Simulation summary

With PBEsol, we obtain for F segregated at the Σ7 (321)[-111] symmetric tilt grain boundary in fcc Rh (1 solute atom per 0.81 nm²) (remark: the same calculation in r2SCAN missed its lab check) a segregation energy from a substitutional site in bulk Rh (negative if bound) (most stable site) of -1.46 eV.